Calculated properties

Within HSEsol, the neutral point defect V_Se in a sheet of GeSe (supercell size: 36 atoms) (remark: doubtful) is found to have an EA of 3.59 eV.
Within PBE+D3(BJ), the (110) surface of CuAlTe2 in I-42d (6.4 Å film) is found to have an EA of 4.91 eV.
The (11-20) face of ordered GaAs0.8Sb0.2 in R3m, #160 (film 8.3 angstroms in thickness) was studied in AM05, where its EA equals 3.70 eV.
Within revPBE+D3(BJ), the (10-11) face of As2CaZn2 in P-3m1, #164 (film 9.7 angstroms in thickness) is found to have an EA of 3.44 eV.
Within LDA, the (001) surface of monoclinic ZrO2 in P21/c (10.6 Å film) (remark: doubtful: the cells may differ in a second way, such as a distortion that only some of them made, so their differences needn't come from the stated change) is found to have an EA of 3.77 eV. As measured, ZrO2 (phase not stated) has an electron affinity of 2.07 eV.
The (010) face of Ge3SiSn2 in Cm, #8 (film thickness: 6.4 Å, termination: H) was studied in HSE06, where its EA equals 3.23 eV.
Within PBE, the (111) surface of CaF2 in Fm-3m (9.4 Å film) is found to have an EA of 1.45 eV.
Within PBE, the (11-20) surface of InAlPAs in R3m (8.1 Å film) is found to have an EA of 3.89 eV.
Within PBE, the (110) face of HP3-S2Si (film 6.0 angstroms in thickness) is found to have an EA of 4.48 eV.
Within HSE06@PBE, the (010) face of Ga2Te3 in Cc, #9 (film 6.4 angstroms in thickness) is found to have an EA of 4.21 eV.
Within LDA, a sheet of Sc2SeTe2 in R-3m, #166 (1L nanosheet) is found to have an EA of 5.20 eV.
Within vdW-DF-cx, the (100) surface of CdZn4Se5 in I-4m2 (8.1 Å film) is found to have an EA of 3.68 eV.